Simulation summary

With r²SCAN, we obtain for an ordered alloy with V substituting for 1 of 16 Mo atoms in Mo (space group Im-3m, #229) (Mo₁₅V cell in Pm-3m, no net charge, uniaxial-stress tension in [100], other stress components zero) a length of the most stretched Mo–Mo bond at 12.5% tensile strain of 3.588 angstrom, a length of the most stretched Mo–Mo bond at 15% tensile strain of 3.707 angstrom and a length of the most stretched Mo–Mo bond at 17.5% tensile strain of 3.850 angstrom.